crystal	case	functional	result
prereaction complex for gas-phase formation of Ta(CH3O)4Cl and HCl from Ta(CH3O)3Cl2 and CH3OH by protonolysis	in the singlet electronic state	ωB97X-D3(BJ)	length of the Ta–Cl bond that is cleaved in the reaction 2.43 Å; MBO of the Ta–Cl bond that breaks in the reaction 0.87; length of the H–O bond that is cleaved in the reaction 0.97 Å; MBO of the H–O bond that breaks in the reaction 0.92; Ta-O bond distance (bond that forms during the reaction) 2.28 Å; Ta-O Mayer bond order (bond formed by the reaction) 0.36
vapor-phase ligand metathesis of TaI5 with BCl3 giving TaClI4 and BCl2I	-	ωB97X-D3(BJ)	length of the new tantalum–chlorine bond in the first reaction product 2.31 Å; Mayer bond order of the new Ta-Cl bond in the first product 1.17; Hirshfeld charge q(Ta) in the first product 0.38 e; B-I distance (new bond, second product) 2.11 Å; B–I Mayer bond order in the second product (new bond) 1.32; Hirshfeld (stockholder) charge on the second product's B atom 0.11 e